Simulation summary

Task: estimate the DFT (r2SCAN) result for Re2BaO7 [C2/c].
Answer: volume 12.6 Å³ per atom

Task: estimate the DFT (r2SCAN) result for Tl5Au2Tc [P21/m].
Answer: volume 25.7 Å³ per atom